Simulation summary

DFT (LDA) predicts that the antipolar Pbca phase of HfO2 (epitaxial constraint: polar phase (111), biaxial strain -3%, orientation chosen by lowest energy for this phase) (remark: not checked against measurements) has a computed E_g of 4.27 eV.

HSE06 on r²SCAN+rVV10 geometries predicts that polar orthorhombic ZrO2 (space group Pca2_1) with 6.25% of the cations replaced by Sc and 3.12% of the anions replaced by F (all stresses relaxed to zero, one SQS model Zr30Sc2O62F2, homogeneous (not domain-wall) switching with polar and spacer layers swapped) (remark: the band's highest image may be no saddle; another path to the same state is lower) has a computed E_g (at the transition state) of 6.19 eV.

r²SCAN+rVV10 gives the 180° domain wall on (010) in polar orthorhombic (Pca21) Hf0.5Zr0.5O2 (with the tetragonal pattern reversed and the polar layers shifted by half a cell, cations ordered in planes that alternate along c, at +2% biaxial strain across the polar axis) (remark: not checked against measurements) a computed E_g (of a single domain, on the supercell's k-mesh) of 4.49 eV, a computed E_g (with the walls, on the supercell's k-mesh) of 4.23 eV, a VBM shift relative to a single domain of 0.11 eV and a change in conduction band minimum from the single-domain value of -0.15 eV.

DFT-PBEsol gives a rutile TiO2 supercell (8 formula units) containing 1 oxygen vacancy and 2 Y substituting for Ti (lowest arrangement found, (110) film clamped to the lattice of SnO2, space group Imm2) (remark: not checked against measurements; for one orientation of the dopants) a computed E_g of 2.47 eV.

r²SCAN+rVV10 predicts that the 180° domain wall on (100) in polar orthorhombic (Pca21) ZrO2 (tetragonal pattern retained, half-cell shift of the polar layers, ε_a = 0% and ε_b = +3% normal to the polar axis) (remark: not checked against measurements) has a computed E_g (of a single domain, on the supercell's k-mesh) of 4.31 eV, a computed E_g (with the walls, on the supercell's k-mesh) of 4.34 eV, a VBM shift relative to a single domain of -0.02 eV and a change in conduction band minimum from the single-domain value of 0.02 eV.

HSE06 on r²SCAN+rVV10 geometries predicts that HfO2:Sr (Pca2₁, 3.12% cation-site substitution, 1.56% of O sites vacant for charge balance) (on a (001) polar-phase template at -2% epitaxial strain, in its own energetically favored orientation, one Hf31SrO63 quasirandom configuration) (remark: not checked against measurements) has a computed E_g (counting any defect levels) of 5.35 eV.

DFT (LDA) gives Sr-substituted Pbca ZrO2 (antipolar orthorhombic), Sr/(all cations) = 3.12%, compensating O vacancy site fraction = 1.56% (on a (001) polar-phase template at +2% epitaxial strain, in its own energetically favored orientation, one Zr31SrO63 quasirandom configuration) (remark: not checked against measurements) a computed E_g (counting any defect levels) of 3.70 eV.

HSE06 on r²SCAN+rVV10 geometries gives non-polar orthorhombic (Pbcn) HfO2 with Al on 6.25% of the cation sites, compensating vacancies on 1.56% of the O sites and uncompensated vacancies on 1.56% of the O sites (zero external stress, random alloy modelled by one Hf30Al2O62 SQS) (remark: not checked against measurements) a computed E_g (counting any defect levels) of 2.53 eV.

r²SCAN+rVV10 predicts that a heterostructure of monolayer SnSe2 on polar monolayer CuInP2Se6 (√3×√3 on 1×1, 30° twist, polar layer lattice-matched by strain, its polarization P directed toward SnSe2, contact at its Cu-side surface) (remark: not checked against measurements) has a computed E_g of 0.75 eV.

HSE06 on r²SCAN+rVV10 geometries predicts that rock salt GaN with Mg on 8.33% of the cation sites and Nb on 4.17% of the cation sites (stress-free, one quasi-random Ga42Mg4Nb2N48 cell) (remark: this method missed its lab check) has a computed E_g (counting any defect levels) of 2.42 eV.

HSE06 on r²SCAN+rVV10 geometries gives cobalt-doped o-HfO2 (Pbcn), dopant content 6.25% of cation sites, compensating oxygen-vacancy content 3.12% of oxygen sites (zero external stress, random alloy modelled by one Hf30Co2O62 SQS) (remark: not checked against measurements) a computed E_g (counting any defect levels) of 4.05 eV.

r²SCAN+rVV10 gives rutile-phase TiO2 containing 2 Al and 1 Mo in place of Ti atoms per 8 formula units (energetically preferred among the configurations studied, mechanically free, space group No. 44 (Imm2)) (remark: not checked against measurements) a computed E_g of 1.95 eV.

hybrid DFT (HSE06) gives HfO2:(Al,Ta) in the polar Pca2₁ phase, on 3.12% and 3.12% of cation sites respectively (zero external stress, random alloy modelled by one Hf30AlTaO64 SQS) (remark: not checked against measurements) a computed E_g (counting any defect levels) of 5.36 eV.

HSE06 on r²SCAN+rVV10 geometries predicts that HfO2:Ce (Pca2₁, Ce on 6.25% of cation sites) ((111) film, +1% biaxial strain, Hf30Ce2O64 SQS cell, homogeneous polarization switching via the tetragonal phase) has a computed E_g (at the transition state) of 4.18 eV.

DFT-PBEsol gives polar orthorhombic (Pca21) Hf0.5Zr0.5O2 with La on 6.25% of the cation sites and compensating vacancies on 1.56% of the O sites (clamped to the polar phase's (111) plane at +2% biaxial strain, in its own lowest orientation, one quasi-random Hf15Zr15La2O63 cell) (remark: not checked against measurements) a computed E_g (counting any defect levels) of 3.49 eV.

HSE06 on r²SCAN+rVV10 geometries gives a perovskite cell of 4 SrTiO3 units with co-substitution of 1 Sr by La and 1 Ti by Al (most energetically favorable configuration examined, (001) film epitaxially constrained to the LaNiO3 lattice, symmetry P2) (remark: not checked against measurements; for one orientation of the dopants) a computed E_g of 3.56 eV.

HSE06 on r²SCAN+rVV10 geometries predicts that hexagonal Al0.67Sc0.33N (layered, basal planes fixed flat) with site occupancies of 2.08% Mg (cation) and 2.08% O (anion) (zero external stress, random alloy modelled by one Al31Sc16MgN47O SQS) (remark: this method missed its lab check) has a computed E_g (counting any defect levels) of 2.87 eV.

HSE06 on r²SCAN+rVV10 geometries predicts that layered hexagonal AlN doped with 33.3 cat% Gd, held flat (pinned to the wurtzite polymorph's (0001) surface mesh, biaxial in-plane strain of -2%, cation disorder from a single Al32Gd16N48 SQS) (remark: this method missed its lab check; 4f levels left out) has a computed E_g (counting any defect levels) of 2.76 eV.

HSE06 on r²SCAN+rVV10 geometries gives HfO2:Ba (Pca2₁, 3.12% cation-site substitution, 1.56% of O sites vacant for charge balance) (biaxially strained (0%) (001) film, single Hf31BaO63 SQS, coherent polarization reversal, O-crossing path through Pbcm (cation planes traversed)) a computed E_g (at the transition state) of 5.11 eV.

hybrid DFT (HSE06) gives tetragonal (P42/nmc) ZrO2 with La on 12.5% of the cation sites and Ta on 12.5% of the cation sites (stress-free, one quasi-random Zr24La4Ta4O64 cell) (remark: not checked against measurements; the tetragonal cell is distorted, and is tetragonal only on average) a computed E_g (counting any defect levels) of 5.31 eV.

hybrid DFT (HSE06) gives Hf/C co-substituted wurtzite Al0.75Sc0.25N (4.17% of cation sites Hf, 4.17% of anion sites C) (zero external stress, random alloy modelled by one Al34Sc12Hf2C2N46 SQS) (remark: this method missed its lab check) a computed E_g (counting any defect levels) of 3.89 eV.

HSE06 on r²SCAN+rVV10 geometries gives Hf0.5Zr0.5O2:Si (Pca2₁, Si on 6.25% of cation sites) (on a (001) polar-phase template at +1% epitaxial strain, in its own energetically favored orientation, one Hf15Zr15Si2O64 quasirandom configuration) (remark: not checked against measurements) a computed E_g (counting any defect levels) of 5.65 eV.

HSE06 on r²SCAN+rVV10 geometries predicts that KNbO3 crystallized in a perovskite lattice (film orientation: (001), biaxial strain: -2%, SG: P4mm) (remark: not checked against measurements) has a computed E_g of 2.99 eV.

DFT (LDA) gives antipolar Pbca Hf0.5Zr0.5O2 co-doped with 6.25% Y and 6.25% Gd on the cation sublattice and charge-compensated by 3.12% vacancies on the O sublattice (zero external stress, random alloy modelled by one Hf14Zr14Y2Gd2O62 SQS) (remark: not checked against measurements; 4f levels left out) a computed E_g (counting any defect levels) of 3.77 eV.

r²SCAN+rVV10 gives perovskite CaTiO3 with 1 La for Ca and 1 Ga for Ti in 8 formula units (one quasi-random cell, stress-free, space group P1) (remark: not checked against measurements) a computed E_g of 2.77 eV.

HSE06 on r²SCAN+rVV10 geometries gives Bi-substituted Pbca ZrO2 (antipolar orthorhombic), Bi/(all cations) = 6.25%, compensating O vacancy site fraction = 1.56% (zero external stress, random alloy modelled by one Zr30Bi2O63 SQS) (remark: not checked against measurements) a computed E_g (counting any defect levels) of 3.57 eV.

HSE06 on r²SCAN+rVV10 geometries gives wurtzite AlN with Sc on 50% of the cation sites ((0001) film at +2% biaxial strain, one quasi-random Al24Sc24N48 cell, lowest unconstrained path found for polarization reversal in 48 formula units) a computed E_g (at the transition state) of 2.28 eV.

HSE06 on r²SCAN+rVV10 geometries gives a rutile TiO2 supercell (12 formula units) containing 1 oxygen vacancy and 1 Ba substituting for Ti (most stable of the configurations tested, unstressed, P1 space group) (remark: not checked against measurements; the rutile cell is probably only metastable; the rutile cell is partly reconstructed; the rutile cell can't hold a distortion that may lower it) a computed E_g of 3.79 eV.

DFT (LDA) gives Ce-doped tetragonal Hf0.5Zr0.5O2 (P42/nmc) with 12.5% of the cation sites substituted (on a (001) polar-phase template at 0% epitaxial strain, in its own energetically favored orientation, one Hf14Zr14Ce4O64 quasirandom configuration) (remark: not checked against measurements) a computed E_g (counting any defect levels) of 2.34 eV.

HSE06 on r²SCAN+rVV10 geometries gives a SrO/BaO superlattice (rock salt, (111) orientation) (sublayers of 1 and 1 cation planes, respectively, stress-free R-3m structure) (remark: not checked against measurements) a computed E_g of 4.00 eV.

DFT (LDA) predicts that Hf0.5Zr0.5O2 in the polar orthorhombic phase (space group Pca2_1, No. 29) with uncompensated V_O on 3.12% of O sites ((111) epitaxial film, +2% biaxial strain, alloy modeled by one Hf16Zr16O62 SQS) (remark: not checked against measurements) has a computed E_g (counting any defect levels) of 1.29 eV.

DFT (r2SCAN) gives Si/C co-substituted wurtzite AlN (2.08% of cation sites Si, 2.08% of anion sites C) (zero external stress, random alloy modelled by one Al47SiCN47 SQS) (remark: the same calculation in HSE06 missed its lab check) a computed E_g (counting any defect levels) of 4.43 eV.